First-principles data

crystal & case & method & remark & solute energy at the fracture surface, left in place after cleavage, relative to substitutional solution in bulk Cu (negative = segregates) [eV] \\
\hline
grain-boundary Cl in fcc Cu, S11 (332)[1$\bar{1}$0] symmetric tilt boundary & one segregated atom for every 1.20 nm² of boundary & DFT-r2SCAN & not checked against measurements & -3.02 \\